DFT results

Task: estimate the a test of r2SCAN+U's magnetic order (no splitting calculated) result for brownmillerite Fe2Sr2O5 in Ima2.
Answer: HSE06 mean altermagnetic band splitting 0.000 eV

Task: estimate the a study of an altermagnet's splitting in HSE06 (with r2SCAN+U+rVV10's k-mesh correction) result for VCrCl4 in C2/c.
Answer: HSE06 mean altermagnetic band splitting 0.034 eV

Q: What does a test of r2SCAN's magnetic order (no splitting calculated) give for Ba2Mn2Sb2O in P63/mmc?
A: The HSE06 mean altermagnetic band splitting is 0.000 eV.

Task: estimate the a test of r2SCAN+U's magnetic order (no splitting calculated) result for CoSO4 in Cmcm.
Answer: HSE06 mean altermagnetic band splitting 0.000 eV